DFT-r2SCAN predicts that an O atom (bonded to 3 In and 1 Zn; 2.59 Å from the defect) at interstitial H (charge -1; as H on metal; nearest metals In at 1.8 Å, Ga at 2.8 Å, In at 3.1 Å, In at 3.1 Å and Zn at 3.2 Å) in low-density amorphous InGaZnO4 (4.75 g/cm³) (remark: such values missed their lab check; a learned potential made the glass; usually not the lowest form at this charge) has a quadrupole coupling C_Q of ¹⁷O of 3.74 MHz and a field-gradient asymmetry η of 0.69.